Simulation summary

We ran HSE06 ΔSCF on r²SCAN+rVV10 geometries on a surface Hf atom (bonded to 4 F and O, and to N of the adsorbate; 0.1 Å above the adsorbate-free surface's top heavy atom) beside intact adsorbed Hf(NEtMe)4 on fluorinated m-HfO₂(1̄11) slab with 18.3 F atoms per nm² of surface (θ = 0.76 nm⁻²) (remark: its lab check passed, but had no case like this; the surface is metastable, as it has a lower form; its calibration, in a metal, may not carry over; a bond of the surface opens; less sure, as electrons probably drifted into a level that the hole pulls down; less sure for a transition metal in a compound) and found that its Hf 4f7/2 binding energy (referenced to the vacuum level of the adsorbate-free surface, calibrated to one measured line) is 24.36 eV.